First-principles data

Compound, Space group, Case, Method, Remark, Result, experiment
hexagonal pentavanadium trisilicide, -, -, r²SCAN+SOC, -, MAE density 0.023 MJ/m³; magnetic anisotropy energy (MAE) 0.0050 meV per magnetic atom, -
monoclinic Ag5AuF6, C2/m, -, r2SCAN meta-GGA, -, EFG Vzz (Au) -14.0 ×10²¹ V/m²; quadrupole asymmetry parameter for gold 0.23; magnitude of the Au quadrupole coupling constant 186 MHz; highest-frequency Au NQR line 93.7 MHz, -
trigonal LaPt2ZnGa2, P-3m1, -, r2SCAN meta-GGA, -, EFG Vzz (Pt) 13.4 ×10²¹ V/m²; quadrupole asymmetry parameter for platinum 0.00, -
orthorhombic Hf2Ir2Al, Immm, 193Ir Mössbauer spectrum, r2SCAN meta-GGA, -, iridium quadrupole splitting Δ 3.85 mm/s; EFG Vzz (Ir) 21.8 ×10²¹ V/m²; quadrupole asymmetry parameter for iridium 0.96, -
film of Ba2BiSbO6(10-11) on MgB7(001), -, -, r²SCAN+rVV10 with HSE06 band edges, this method missed its lab check, conduction band step from MgB7 to Ba2BiSbO6 -0.65 eV, -
Mo3Te2S4, P3m1, electrons, r²SCAN+SOC, "The undoped crystal's own electrons and holes change the coefficient by 10 μV/K or more up to 10²⁰ per cm³ at 300 K, up to 10²⁰ at 600 K and up to 10²¹ at 900 K, and the second set's often at heavier doping and lower temperature too. Those values, of which some even have their sign reversed, hang on the overlap, and on giving electrons and holes the same relaxation time. r2SCAN can close a real gap. HSE06 gives these bands no gap", thermopower S with 1e+19 carriers/cm³ at 600 K -2 uV/K, -
orthorhombic Cd2ZnS3, Imm2, Cd_i center, r²SCAN with HSE06 band edges, further charges may be stable, (+2/+1) CTL above the VBM 2.25 eV; (+2/+1) CTL below the CBM 0.12 eV; (+1/0) CTL above the VBM 2.34 eV; (+1/0) CTL below the CBM 0.03 eV, -
triclinic C12H11HgI2N9O, P-1, -, r²SCAN+rVV10, -, EFG Vzz (Hg) -37.3 ×10²¹ V/m²; quadrupole asymmetry parameter for mercury 0.17; magnitude of the Hg quadrupole coupling constant 349 MHz; highest-frequency Hg NQR line 175 MHz, -
orthorhombic BaYAgS3, Cmcm, -, r²SCAN+SOC, -, ratio of electrical conductivity to relaxation time at 900 K without doping 2.4e-05 ×10¹⁸ per Ω m s, -
Y5AgGa2, I4/mcm, -, r2SCAN meta-GGA, -, DOS(EF) 0.50 per eV per atom; unrenormalised electronic heat capacity coefficient 9.44 mJ/(mol K²), -
monoclinic Ba3Au2Ga4, C2/m, 197Au Mössbauer spectrum, r2SCAN meta-GGA, -, gold quadrupole splitting Δ 3.65 mm/s; EFG Vzz (Au) 33.7 ×10²¹ V/m²; quadrupole asymmetry parameter for gold 0.36, -
rutile TiO2, P42/mnm, on the r2SCAN structure, "G0W0 and the Bethe-Salpeter equation, for the lowest exciton, which may be dark or indirect", -, calculated optical bandgap 2.98 eV, band gap 3.0 eV (rutile)
Bi2SiO5(100) contacted by MoSi2(110), -, -, r²SCAN+rVV10 with HSE06 band edges, this method failed a lab check: a barrier's change between two metals on one substrate, electron injection barrier 0.90 eV, -
rhombohedral zirconium nitride bromide (ZrNBr), R-3m, "O_N center, under the most favorable growth conditions for the defect", r²SCAN+rVV10 with HSE06 band edges, further charges may be stable, "formation energy (charge 0, Fermi level at VBM) 0.05 eV", -
ScCr2Al4, I4/mmm, -, r²SCAN+SOC, -, MAE density -0.34 MJ/m³; magnetic anisotropy energy (MAE) -0.12 meV per magnetic atom, -
tetragonal Ba2ZnN2, I4/mmm, C_N center, r²SCAN with HSE06 band edges, -, classical hole capture barrier (q = -1) 0.24 eV, -